Simulation summary

substitutional platinum on an nickel site in a-Ni55W45 (mean of the per-site values) was studied in r2SCAN (remark: not checked against measurements; a learned potential made the glass; only 1 site gave a value; sites were chosen for an easy hop of the host's atom), where its binding energy with an adjacent nickel vacancy, positive when binding is favorable equals -0.05 eV and its barrier to jump into a neighbouring Ni vacancy equals 2.02 eV.

substitutional rhenium on an nickel site in a-Ni55W45 (mean of the per-site values) was studied in r2SCAN (remark: not checked against measurements; a learned potential made the glass; only 2 sites gave a value; sites were chosen for an easy hop of the host's atom), where its binding energy with an adjacent nickel vacancy, positive when binding is favorable equals 0.00 eV.